We ran DFT (r2SCAN) on NiCuAl2(110) surface (Fm-3m) (6.2 Å thick film) and found that its work function is 4.76 eV. We ran PET-OMAD-S (machine-learned potential) on Ba2Mg2BiSbH2 (P21/m) and found that its formation energy is -0.70 eV per atom. When WFeIr6 (P4/mmm) is calculated with SOGGA, the density of states within about 0.4 eV of the Fermi level is 0.716 states/eV per atom and the largest spin moment on one atom is 2.901 μB. We ran DFT-LDA on Ni3Ge4(001) surface (C2/m) (4.7 Å thick film) (remark: doubtful: it includes the strain energy of another functional's geometry) and found that its surface energy is 1.42 J/m².